DFT results

formula, space group, case, functional, remark, result
elementary step CH3C(CH2)OH* → CH3C(CH)OH* + H* at the Ni/Si-terminated (111) surface of NiSi, -, -, r2SCAN+rVV10//rev-vdW-DF2, the same calculation in rev-vdW-DF2 missed its lab check, barrier height from the adsorbed reactant to the transition state 1.63 eV; transition-state energy relative to the gas-phase reactant -0.46 eV
reaction of HF with Si(OH)(GeH3)(SiH3)2 in water to give SiF(OH)(SiH3)2 and GeH4, -, "undissociated species, c = 1 mol/L, pure H2O as implicit solvent only", LC-ωPBE-D3(BJ)/SMD//B3LYP-D4, checked against only a few measurements; the continuum hydrates HF too weakly, reaction Gibbs energy ΔrG at 25 °C -105.7 kJ mol⁻¹
electron-induced heterolytic dissociation CH2FCF2 → CF2⁻ + CH2F⁺ in the gas phase, -, "parent molecule: 1,1,2-trifluoroethyl radical", PBE0-D3(BJ)//ωB97X-D3(BJ), not checked against measurements, "Eth (thermochemical, 0 K) 11.46 eV"
"atomic F adsorbed on chlorinated monoclinic HfO2(-111), with 2.3 terminal Cl and 6.9 bridging Cl per nm²", -, coverage 0.76 per nm², ωB97M-V//r2SCAN+rVV10, not checked against measurements, adsorbate binding energy Eb (more negative = stronger binding) -2.98 eV; ΔE_ads relative to ½ F2(g) -2.17 eV
"hydroxylated monoclinic ZrO2(001), with 7.5 bridging OH per nm²", -, "reaction O-H* + Hf(NEtMe)4 → O-Hf(NEtMe)3* + HNEtMe (first ligand exchange), in-plane supercell area of 1.07 nm²", r2SCAN+rVV10, this method missed its lab check on barriers; crowded by its periodic images, intrinsic activation energy (adsorbed state to transition state) 0.07 eV; saddle-point energy relative to the reactant asymptote -2.30 eV; ΔE‡_rev (adsorbed products → TS) 0.27 eV
beta-Ga2O3, "C2/m, No. 12", "substitutional As on the O site (As_O), at the O site with 4 Ga neighbors (average distance 2.01 Å), spin moment 0 μB in the +5 charge state and 1 μB in the +4 charge state", HISS + one-dimensional multiphonon theory with HSE06 coupling, "it has rearranged away from the named sites; the same atoms are lower as another defect; one charge is never the lowest (negative U); an unsure charge correction; from an extrapolated curve; near or past the s-wave limit, so it only shows fast capture; such values missed their lab check badly, and real capture can be far faster", electron capture cross section by direct multiphonon emission at 300 K for the defect in charge state +5 2.4e-13 cm²
ZnO in the NaCl (B1) structure containing 8.33% magnesium on the metal sites, -, "fully relaxed, single Zn44Mg4O48 SQS", HSE06 on r2SCAN+rVV10 geometries, not checked against measurements, "ΔE_VBM with respect to the wurtzite phase (aligned at anion sites) 0.07 eV; conduction band edge position relative to the wurtzite conduction band edge, aligned at the anions 0.32 eV"
amorphous 3:1:1 indium-gallium-zinc oxide, -, "O atom (neighbours Ga at 1.95 Å (which has 5 O), Zn at 2.00 Å (4 O), In at 2.10 Å (5 O), In at 2.35 Å (6 O)), defect-free, melt-quenched sample 2", LAK ΔSCF on r2SCAN geometries, not checked against measurements; a learned potential made the glass, XPS chemical shift ΔEb of the O 1s level relative to its mean in the defect-free film 0.40 eV
orthorhombic-phase Hf0.5Zr0.5O2 with TiN(111) top and bottom electrodes and 5.6 O atoms added per nm², -, O atom (bonded to 1 Ti at 1.92 Å and 2 Zr at 2.01 to 2.07 Å; 1.9 Å into the orthorhombic Hf0.5Zr0.5O2 from the electrode's outer plane that the polarization points away from) in a stack, PBEsol ΔSCF on r2SCAN geometries, atoms' shifts narrowly missed their lab check; one small model of the interface; the oxide has a head-to-head domain wall; the shift's zero is unsure by a few tenths of an eV, "O 1s CLS (ref. mean BE in o-Hf0.5Zr0.5O2, 3–5.5 Å away from the metal) -1.35 eV; initial-state part of the O 1s shift (relative to the mean line 3 to 5.5 Å from the metal in the orthorhombic Hf0.5Zr0.5O2) -1.01 eV; final-state (screening) part of the O 1s shift (relative to the mean line 3 to 5.5 Å from the metal in the orthorhombic Hf0.5Zr0.5O2) -0.34 eV"
an isolated pair of neutral Zr and Cs atoms, -, "lowest electronic state found, spin-unrestricted", scalar-relativistic CCSD(T), unlike r2SCAN's, twice the total spin projection (2S_z) at 1.5 Å 3; twice the total spin projection (2S_z) at 1.6 Å 3; twice the total spin projection (2S_z) at 2.8 Å 3
bare Ru(0001), -, "(cyclopentadienyl)tris(dimethylamido)hafnium adsorbed on a full inhibitor layer of benzenethiol (bound by PhSH → C6H5* + S* + ½ H2; 1.9 per nm²), less one molecule per cell,, 1.57 nm² cell, gas at 10 Pa", transition-state theory on optB88-vdW//r2SCAN+rVV10, not checked against measurements; with estimated vibrations, "log10 of the equilibrium fractional coverage of the molecular (non-dissociated) precursor state at 250 °C, ignoring its reactions -1.3"
gaseous SiHMeCl2, -, name: dichloro(methyl)silane, ωB97M-V//ωB97X-D3(BJ), -, energy change of the cation on relaxation from the neutral geometry -0.55 eV